Computed values

hexagonal Lu<sub>2</sub>O<sub>3</sub> | vdW-DF-C09 | mean electron effective mass: 0.41 electron masses
antifluorite Na<sub>2</sub>Se, (110)-oriented surface, thickness t = 4.8 Å | PBE | electron affinity: 2.28 eV
CoFeCr<sub>2</sub>O<sub>6</sub> (#146) | r2SCAN | net magnetic moment: 1.10 μB per atom
ordered MoS<sub>0.5</sub>SeTe<sub>0.5</sub> (#11), 2D form, 1-layer | r2SCAN | hole mass (harmonic mean over directions): 0.631 m_e
ZrTiPTe<sub>2</sub>, neutral Ti vacancy (VTi) in a sheet, 35-atom supercell | PBE | density of states within about 0.4 eV of the Fermi level: 0.514 states/eV per atom
alpha-PbO2-type SnO<sub>2</sub>, (001)-oriented surface, thickness t = 10.6 Å | PW91 | ionization potential: 7.37 eV [experimental value: SnO2 (P42/mnm): ionisation energy 8.6 eV]
BiAuSr (#194), (11-20)-oriented surface, thickness t = 9.8 Å | PW91 | ionization potential: 3.89 eV
AlCd (#166), (10-10)-oriented surface, thickness t = 6.0 Å | PBE+D3 | theoretical band gap: 0.00 eV
WMo<sub>2</sub>Hf<sub>3</sub>N<sub>6</sub> (#189) | PBE (remark: doubtful: it includes the strain energy of another functional's geometry) | formation energy: -0.83 eV per atom
Al<sub>2</sub>NiCo (#4), (001)-oriented surface, thickness t = 9.1 Å | PBE | density of states within about 0.2 eV of the Fermi level: 0.635 states/eV per atom
ordered ZnS<sub>0.5</sub>Se<sub>0.5</sub> (#156), (11-20)-oriented surface, thickness t = 9.9 Å | HSE06+D3(BJ)-ATM | ionization potential: 6.54 eV
La4Sb3 (I-43d), Bi substituting for Sb, 1 in 12 | PBEsol | substitution energy: 0.46 eV